First-principles data

AsFMo (R3m, rhombohedral), +2.25% strain along [1-100], no Poisson relaxation
functional: rVV10
strain energy: 4.202 meV per atom
σ (uniaxial, tension positive): 3.750 GPa

NbP (I4_1md, tetragonal), biaxially strained by +1.5% in the (100) plane
functional: DFT-PBE
strain energy: 6.732 meV per atom
direction-averaged in-plane stress σip (positive for tension): 4.434 GPa

ordered MoS1.75Se0.25 (Cm, monoclinic), biaxially strained by +0.8% in the (100) plane
functional: PBE+D3(BJ)
strain energy: 1.662 meV per atom
direction-averaged in-plane stress σip (positive for tension): 2.120 GPa

TaNbO5 (C2/m), +2% uniaxial strain along [010], other dimensions held
functional: PET-OMat-S (machine-learned potential)
strain energy: 10.88 meV per atom
σ (uniaxial, tension positive): 11.88 GPa

AlNi (R-3m, rhombohedral), biaxially strained by +1.6% in the (0001) plane, cell otherwise fixed
functional: PET-OMat-S (machine-learned potential)
strain energy: 5.581 meV per atom
direction-averaged in-plane stress σip (positive for tension): 4.309 GPa

AgW6 (Fmmm, orthorhombic), biaxially strained by -0.8% in the (100) plane
functional: PET-OMAD-S (machine-learned potential)
strain energy: 2.084 meV per atom
direction-averaged in-plane stress σip (positive for tension): -2.700 GPa

Br2Mn (C2/m, monoclinic), shear strain of +1.5% between the [010] and [001] directions
functional: DFT-PBE
remark: doubtful: it includes the strain energy of another functional's geometry
strain energy: 0.140 meV per atom

spinel MgGa2O4 (Fd-3m), +3% biaxial strain in the (001) plane
functional: revPBE
strain energy: 9.785 meV per atom
direction-averaged in-plane stress σip (positive for tension): 4.522 GPa

CdI2, free-standing 2D crystal, +1% equibiaxial in-plane strain
functional: DFT (LDA)
strain energy: 1.058 meV per atom
avg. in-plane σ2D (tension > 0): 0.384 N/m

CoInNiZr2 (Cmmm, orthorhombic), biaxially strained by +1.5% in the (001) plane, cell otherwise fixed
functional: PET-OMat-S (machine-learned potential)
strain energy: 6.500 meV per atom
direction-averaged in-plane stress σip (positive for tension): 3.894 GPa

CdTeMoO6, sheet, +1% biaxial strain in its plane
functional: PET-OMat-S+D3(BJ) (machine-learned potential)
strain energy: 1.426 meV per atom
avg. in-plane σ2D (tension > 0): 1.436 N/m

Al2GaO6Y (R32, rhombohedral), biaxially strained by +2% in the (0001) plane
functional: DFT-PBE
strain energy: 9.617 meV per atom
direction-averaged in-plane stress σip (positive for tension): 7.363 GPa

cubic CsPbBr3 (Pm-3m), +1.5% biaxial strain in the (001) plane
functional: DFT-PBE
remark: doubtful
strain energy: 2.592 meV per atom

tetragonal Cl6K2Sn (P4/mnc, tetragonal), -1.5% uniaxial deformation along [001]
functional: DFT-PBE
strain energy: 0.280 meV per atom
σ (uniaxial, tension positive): -0.164 GPa

B11 CuTi, biaxially strained by +0.75% in the (001) plane
functional: EAM (force field)
strain energy: 0.389 meV per atom
direction-averaged in-plane stress σip (positive for tension): 0.558 GPa

ordered Ge0.3125Si0.6875 (Pm, monoclinic), biaxially strained by -1% in the (010) plane
functional: DFT-PBE
strain energy: 2.818 meV per atom
direction-averaged in-plane stress σip (positive for tension): -2.011 GPa

ordered Ge0.125Si0.875 (Amm2, orthorhombic), biaxially strained by -0.5% in the (100) plane
functional: Tersoff (force field)
strain energy: 0.628 meV per atom
direction-averaged in-plane stress σip (positive for tension): -1.000 GPa

CuGaO4Si (Cc, monoclinic), biaxially strained by -0.5% in the (001) plane
functional: SevenNet-l3i5 (machine-learned potential)
remark: doubtful: it relaxed to a cell whose proportions differ from the given one's by over 8%
strain energy: 0.252 meV per atom
direction-averaged in-plane stress σip (positive for tension): -0.677 GPa

ordered Si0.625Ge0.375 (P-43m, cubic), -1.5% uniaxial deformation along [110]
functional: DFT-r2SCAN
strain energy: 2.447 meV per atom
σ (uniaxial, tension positive): -2.494 GPa

CuI (P4/nmm), +1% uniaxial strain along [110]
functional: DFT (LDA)
strain energy: 0.146 meV per atom
σ (uniaxial, tension positive): 0.041 GPa

PtCo2Ni (P3m1), -1.6% uniaxial strain along [1-100]
functional: EAM (force field)
strain energy: 1.341 meV per atom
σ (uniaxial, tension positive): -2.262 GPa

romarchite (OSn), biaxially strained by +1.6% in the (001) plane
functional: PBE+D3(BJ)
strain energy: 4.105 meV per atom
direction-averaged in-plane stress σip (positive for tension): 2.493 GPa

Al7CoTi4 (Imm2, orthorhombic), biaxially strained by -1.5% in the (001) plane
functional: EAM (force field)
strain energy: 2.335 meV per atom
direction-averaged in-plane stress σip (positive for tension): -1.554 GPa

ordered Sn0.5Si0.5O2 (Cmmm, orthorhombic), biaxially strained by -0.75% in the (001) plane
functional: rigid-ion Morse (force field)
strain energy: 1.740 meV per atom
direction-averaged in-plane stress σip (positive for tension): -3.742 GPa